Within DFT-HSE06, Cu2GeS3 (Cm) (Cm atomic arrangement) (remark: doubtful: it includes the strain energy of another functional's geometry) is found to have an energy relative to the ordered Imm2 structure of 115.0 meV atom⁻¹.
Cd2SnTe5Zn2 (Cm) (Cm site ordering, fraction of unlike pairs = 53%) was studied in DFT-HSE06 (remark: doubtful: it includes the strain energy of another functional's geometry), where its energy relative to the ordered Imm2 structure equals 2.600 meV atom⁻¹.
BCsF2H2 (P-4m2) (Pmm2 site ordering, fraction of unlike pairs = 0%) was studied in optB88-vdW (remark: doubtful: it includes the strain energy of another functional's geometry), where its energy relative to the ordered Imm2 structure equals -52.39 meV atom⁻¹.
CsNa2RbSSe (Pmm2) was studied in DFT-r2SCAN, where its energy relative to the ordered Imm2 structure equals 2.204 meV atom⁻¹.
InN5Sc2Y2 (C2) was studied in WC (remark: doubtful: it includes the strain energy of another functional's geometry), where its energy relative to the ordered Imm2 structure equals -5.677 meV atom⁻¹.
Pb2CdS2Se (Immm) was studied in DFT-r2SCAN, where its energy relative to the ordered Imm2 structure equals 5.549 meV atom⁻¹.
Within DFT-HSE06, Pb2SSnTe2 (C2/c) is found to have an energy relative to the ordered Imm2 structure of 1.889 meV atom⁻¹.
Within PBEsol+D3(BJ), Li2SnTe3 (Cc) (remark: doubtful: it includes the strain energy of another functional's geometry) is found to have an energy relative to the ordered Imm2 structure of -2.298 meV atom⁻¹.
BaO6SrZr2 (Pmma) (Pmma site ordering, fraction of unlike pairs = 33%) was studied in MACE-MPA-0 (machine-learned potential), where its energy relative to the ordered Imm2 structure equals -0.245 meV atom⁻¹.
Within DFT-HSE06, YSc2In2N5 (C2/c) (remark: doubtful: it includes the strain energy of another functional's geometry) is found to have an energy relative to the ordered Imm2 structure of -1.704 meV atom⁻¹.
Hg3S2Te (Cm) was studied in DFT-r2SCAN, where its energy relative to the ordered Imm2 structure equals 0.000 meV atom⁻¹.
Within DFT-HSE06, CaCuMg5Zn (C2/c) (remark: doubtful: it includes the strain energy of another functional's geometry) is found to have an energy relative to the ordered Imm2 structure of 1.702 meV atom⁻¹.
Co2InNi2U (P-4m2) was studied in DFT-HSE06 (remark: doubtful: it includes the strain energy of another functional's geometry), where its energy relative to the ordered Imm2 structure equals -7.177 meV atom⁻¹.
Within DFT-PBEsol, Al5N3PAs (C2221) is found to have an energy relative to the ordered Imm2 structure of -0.510 meV atom⁻¹.
CN2Nb2W2 (C2) (C2 atomic arrangement) was studied in DFT (LDA) (remark: doubtful: it includes the strain energy of another functional's geometry), where its energy relative to the ordered Imm2 structure equals -11.87 meV atom⁻¹.
Within DFT-HSE06, Cd3S2Te (Cm) (P1 atomic arrangement) is found to have an energy relative to the ordered Imm2 structure of 11.38 meV atom⁻¹.
Within DFT-HSE06, Pd5Ti2Zr (I4/mmm) (remark: doubtful: it includes the strain energy of another functional's geometry) is found to have an energy relative to the ordered Imm2 structure of 12.39 meV atom⁻¹.
CdHg3MgSe5 (C222) was studied in DFT-PBEsol, where its energy relative to the ordered Imm2 structure equals 1.385 meV atom⁻¹.
Within MACE-MPA-0 (machine-learned potential), Al2LaO6Y (Pmma) (Pmma site ordering, fraction of unlike pairs = 33%) is found to have an energy relative to the ordered Imm2 structure of 5.859 meV atom⁻¹.
Cd2HgMg2S4Se (C2) (C2 site ordering, fraction of unlike pairs = 56%) was studied in DFT-r2SCAN, where its energy relative to the ordered Imm2 structure equals 2.049 meV atom⁻¹.
Within vdW-DF3-opt2, Ag3Au5Ti4 (I4mm) (I4mm site ordering, fraction of unlike pairs = 30%) (remark: doubtful: it includes the strain energy of another functional's geometry) is found to have an energy relative to the ordered Imm2 structure of 57.92 meV atom⁻¹.
W3MoN4 (Fmm2) was studied in mBEEF (remark: doubtful: it includes the strain energy of another functional's geometry), where its energy relative to the ordered Imm2 structure equals 1.051 meV atom⁻¹.
Within DFT-HSE06, CsRbCd2SbAs (P1) is found to have an energy relative to the ordered Imm2 structure of 0.666 meV atom⁻¹.
SSe3W2 (C2/m) was studied in r²SCAN+D3(BJ), where its energy relative to the ordered Imm2 structure equals -0.259 meV atom⁻¹.